When Pd12Sn3Bi in P4/mmm is calculated with r2SCAN meta-GGA, the plasma frequency is 2.57 eV, the rms Fermi velocity is 4.34 ×10⁵ m/s, the resistivity times mean free path is 34.4 ×10⁻¹⁶ Ω m², the lowest plasma frequency is 2.25 eV, the highest plasma frequency is 2.72 eV and the resistivity times mean free path along best axis is 30.6 ×10⁻¹⁶ Ω m².
When AgAu4Zn15 in P4/mmm is calculated with r2SCAN meta-GGA, the plasma frequency is 8.13 eV, the rms Fermi velocity is 12.8 ×10⁵ m/s, the resistivity times mean free path is 10.1 ×10⁻¹⁶ Ω m², the lowest plasma frequency is 7.93 eV, the highest plasma frequency is 8.23 eV and the resistivity times mean free path along best axis is 9.82 ×10⁻¹⁶ Ω m².
When K3Ce2HgS6 in C2/m is calculated with r2SCAN+rVV10, the plasma frequency is 0.12 eV, the rms Fermi velocity is 0.10 ×10⁵ m/s, the resistivity times mean free path is 380 ×10⁻¹⁶ Ω m², the lowest plasma frequency is 0.02 eV, the highest plasma frequency is 0.18 eV and the resistivity times mean free path along best axis is 170 ×10⁻¹⁶ Ω m².
We ran r2SCAN meta-GGA on La4IrPd in C2/c and found that its plasma frequency is 2.70 eV, its rms Fermi velocity is 2.97 ×10⁵ m/s, its resistivity times mean free path is 21.2 ×10⁻¹⁶ Ω m², its lowest plasma frequency is 2.43 eV, its highest plasma frequency is 2.95 eV and its resistivity times mean free path along best axis is 17.7 ×10⁻¹⁶ Ω m².
When Y2Fe17C3 in R-3m is calculated with r2SCAN meta-GGA, the plasma frequency is 2.13 eV, the rms Fermi velocity is 2.01 ×10⁵ m/s, the resistivity times mean free path is 25.0 ×10⁻¹⁶ Ω m², the lowest plasma frequency is 2.02 eV, the highest plasma frequency is 2.35 eV and the resistivity times mean free path along best axis is 22.3 ×10⁻¹⁶ Ω m².
When Au4InSn12 in Im-3 is calculated with r2SCAN meta-GGA, the plasma frequency is 3.51 eV, the rms Fermi velocity is 5.51 ×10⁵ m/s and the resistivity times mean free path is 23.6 ×10⁻¹⁶ Ω m².
We ran r2SCAN meta-GGA on FeNiSb4 in P2/m and found that its plasma frequency is 3.17 eV, its rms Fermi velocity is 5.89 ×10⁵ m/s, its resistivity times mean free path is 30.8 ×10⁻¹⁶ Ω m², its lowest plasma frequency is 1.45 eV, its highest plasma frequency is 4.93 eV and its resistivity times mean free path along best axis is 13.8 ×10⁻¹⁶ Ω m².
When K3Tl3RuO8 in C2/m is calculated with r2SCAN meta-GGA, the plasma frequency is 1.53 eV, the rms Fermi velocity is 3.76 ×10⁵ m/s, the resistivity times mean free path is 80.4 ×10⁻¹⁶ Ω m², the lowest plasma frequency is 0.01 eV, the highest plasma frequency is 2.26 eV and the resistivity times mean free path along best axis is 37.1 ×10⁻¹⁶ Ω m².
We ran r2SCAN meta-GGA on Ba2NiP3 in P21/c and found that its plasma frequency is 1.86 eV, its rms Fermi velocity is 2.57 ×10⁵ m/s, its resistivity times mean free path is 40.9 ×10⁻¹⁶ Ω m², its lowest plasma frequency is 1.19 eV, its highest plasma frequency is 2.41 eV and its resistivity times mean free path along best axis is 27.2 ×10⁻¹⁶ Ω m².
When VCrB in Cmcm is calculated with r2SCAN meta-GGA, the plasma frequency is 1.93 eV, the rms Fermi velocity is 3.02 ×10⁵ m/s, the resistivity times mean free path is 42.4 ×10⁻¹⁶ Ω m², the lowest plasma frequency is 1.46 eV, the highest plasma frequency is 2.42 eV and the resistivity times mean free path along best axis is 29.6 ×10⁻¹⁶ Ω m².
When Ag2RuF8 in C2/m is calculated with r2SCAN meta-GGA, the plasma frequency is 1.64 eV, the rms Fermi velocity is 4.02 ×10⁵ m/s, the resistivity times mean free path is 72.7 ×10⁻¹⁶ Ω m², the lowest plasma frequency is 0.01 eV, the highest plasma frequency is 2.84 eV and the resistivity times mean free path along best axis is 24.4 ×10⁻¹⁶ Ω m².
When Ba2Pt4Ga3Si in P-4m2 is calculated with r2SCAN meta-GGA, the plasma frequency is 4.14 eV, the rms Fermi velocity is 5.00 ×10⁵ m/s, the resistivity times mean free path is 16.0 ×10⁻¹⁶ Ω m², the lowest plasma frequency is 2.06 eV, the highest plasma frequency is 4.85 eV and the resistivity times mean free path along best axis is 11.8 ×10⁻¹⁶ Ω m².